Within r2SCAN+rVV10, antipolar orthorhombic (Pbca) HfO2 with Ba on 6.25% of the cation sites and Ta on 12.5% of the cation sites (stress-free, one quasi-random Hf26Ta4Ba2O64 cell) is found to have an effective coordination number of tantalum of 6.4, a mean interatomic distance from Ta to its bonded neighbors of 2.039 Å, an effective coordination number of hafnium of 6.7, a mean interatomic distance from Hf to its bonded neighbors of 2.137 Å, an effective coordination number of barium of 6.9 and a mean interatomic distance from Ba to its bonded neighbors of 2.505 Å.
non-polar orthorhombic Hf0.5Zr0.5O2 (space group Pbcn) co-doped with 3.12 cat.% Mg and 6.25 cat.% Ta (fully relaxed Zr15Hf14Ta2MgO64 supercell, one special quasi-random structure) was studied in r2SCAN+rVV10, where its effective coordination number of tantalum equals 5.8, its mean interatomic distance from Ta to its bonded neighbors equals 1.986 Å, its effective coordination number of hafnium equals 5.8, its mean interatomic distance from Hf to its bonded neighbors equals 2.078 Å, its effective coordination number of zirconium equals 5.7 and its mean interatomic distance from Zr to its bonded neighbors equals 2.093 Å.